Simulation summary

With LDA, we obtain for Al2Ga4SeS5 in Cm (remark: doubtful: it includes the strain energy of another functional's geometry) a ΔHf of -0.80 eV per atom. Calculations on a selenium substitutional on cadmium (Se(Cd)) in CdO in Fm-3m (1 in 16) with r2SCAN yield a DOS near EF (about ±0.4 eV) of 0.066 states/eV per atom. Calculations on Sc4IrCo2 in R-3m with rVV10 yield a DOS near EF (about ±0.4 eV) of 0.628 states/eV per atom. Calculations on a titanium substitutional on scandium (Ti(Sc)) (site 2 of 2) in Sc2CdSnO6 in R3 (1 in 8) with PBEsol yield a calculated maximum gap around the Fermi energy of 2.545 eV and a calculated HOMO-LUMO gap of 0.000 eV. With HSE06, we obtain for TiW2NbO8 (100) in Cmm2 (10.1 Å film) a calculated band gap Eg of 0.00 eV. Calculations on a neutral Co-on-Ru antisite (site 1 of 4) in Ru7CoAl8 in Cmmm (32-atom cell, from the pure elements) with r2SCAN yield a formation energy E_f of 0.35 eV. With r2SCAN, we obtain for Ba3Sn2O7 in P2/m a lattice parameter along the a axis of 4.161 Å, a lattice parameter b of 4.073 Å and a length of lattice vector c of 11.35 Å. With rMS-RPBEl, we obtain for ScIn3GaN5 (11-20) in R3m (3.4 Å film) an E_vac − E_CBM of 3.09 eV.